First-principles data

TaSiC2 (P3m1), neutral Si vacancy defect (VSi) (site 2 of 2), 32-atom supercell, +1.5% in-plane biaxial strain, (0001)-oriented in the ordered crystal's frame, pure-element reservoirs / PBE / ΔEf: 5.12 eV
Si (Ia-3), neutral Si interstitial (Si_i), 32-site supercell, all Δμ = 0 relative to the elemental phases / PBE / ΔEf: 2.67 eV
TiZrHfN3 (P3m1), neutral antisite Ti on the Hf sublattice (TiHf), 24-site supercell, all Δμ = 0 relative to the elemental phases / r²SCAN+SOC (remark: doubtful: it includes the strain energy of another functional's geometry) / ΔEf: 0.04 eV
Ge2SiC (Cm), neutral Ge vacancy (next to 4 Ge), 32-atom cell, from the pure elements / optB88-vdW (remark: doubtful: it includes the strain energy of another functional's geometry) / ΔEf: -0.16 eV
GeSi5 (P3m1), neutral Si vacancy defect (VSi) (site 4 of 5), 24-atom supercell, Ge-rich conditions / AM05 (remark: doubtful: it includes the strain energy of another functional's geometry) / ΔEf: 3.08 eV
CrWNb2N2 (P4mm), neutral Nb vacancy defect (VNb) (site 2 of 2), 24-site supercell, all Δμ = 0 relative to the elemental phases / PBE / ΔEf: 3.08 eV
Ta5Si3 (Fmmm), neutral Si vacancy (10-fold site), 32-atom cell, Si-rich / LDA (remark: doubtful: it includes the strain energy of another functional's geometry) / ΔEf: 4.58 eV
Ti4Si3Ge (P2/m), neutral Ti vacancy defect (VTi) (site 2 of 5), 32-site supercell, all Δμ = 0 relative to the elemental phases / RPBE (remark: doubtful: it includes the strain energy of another functional's geometry) / ΔEf: 1.24 eV
NbTaS3Se (P3m1), neutral Nb vacancy defect (VNb), 24-site supercell, all Δμ = 0 relative to the elemental phases / PBE+D3(BJ) / ΔEf: 5.94 eV
Ni3PtSi4 (Pmc21), neutral Ni vacancy defect (VNi) (site 1 of 3), 32-site supercell, all Δμ = 0 relative to the elemental phases / PBE / ΔEf: 2.00 eV
In4P2AsSb (Pm), neutral antisite P on the As sublattice (PAs), 32-site supercell, all Δμ = 0 relative to the elemental phases / PET-OMat-S (machine-learned potential) / ΔEf: 0.05 eV
AlScY2N4 (P2/m), neutral antisite Al on the Y sublattice (AlY) (site 1 of 2), 32-site supercell, all Δμ = 0 relative to the elemental phases / PBE / ΔEf: 1.64 eV